Task: estimate the PET-OMat-S (machine-learned potential) result for TaRuRhGa in F-43m (remark: without LO-TO splitting).
Answer: highest-frequency Γ mode without LO–TO splitting 180 cm-1